Computed values

Q: What does DFT-PBE give for cubic NbC?
A: The density of states at the Fermi level is 0.375 states/eV per atom and the mean carrier speed at the Fermi energy is 8.016 10⁵ m/s.

Q: What does DFT (r2SCAN) give for the (110) surface of rock-salt TiN (5.9 Å thick layer)?
A: The density of states at the Fermi level is 0.478 states/eV per atom.

Q: What does r2SCAN+D3(BJ)+SOC give for a sheet of W2NbS4Se2 (Cm) (1 layer) (remark: doubtful)?
A: The density of states at the Fermi level is 0.399 states/eV per atom.

Q: What does PBE+D3(BJ) give for ScSbSTe2 (R3m)?
A: The density of states at the Fermi level is 0.007 states/eV per atom.

Task: estimate the DFT (r2SCAN) result for the (100) surface of MoTa (Cmmm, #65) (9.7 Å thick layer).
Answer: density of states at the Fermi level 1.112 states/eV per atom

Task: estimate the DFT-PBE result for the (001) surface of BaSi (Cmcm, #63) (10.2 Å thick layer).
Answer: density of states at the Fermi level 0.660 states/eV per atom

Task: estimate the DFT (LDA) result for NbFeSe$_4$ (Cm, #8).
Answer: density of states at the Fermi level 0.369 states/eV per atom

Q: What does PW91 give for delta′-Ti2N (I41/amd)?
A: The density of states at the Fermi level is 0.408 states/eV per atom.

Task: estimate the DFT-PBE result for Ni2GaAs (Pmn21) (remark: doubtful).
Answer: density of states at the Fermi level 0.407 states/eV per atom

Q: What does DFT-PBEsol give for Ag$_3$Li (P6$_3$/mmc, #194)?
A: The density of states at the Fermi level is 0.317 states/eV per atom.

Task: estimate the DFT (LDA) result for the (001) surface of ReW$_2$ (Fmmm, #69) (13.2 Å thick layer).
Answer: density of states at the Fermi level 0.914 states/eV per atom

Task: estimate the DFT (r2SCAN) result for the (11$\bar{2}$0) surface of Si$_2$CGe (R3m, #160) (5.2 Å thick layer).
Answer: density of states at the Fermi level 0.348 states/eV per atom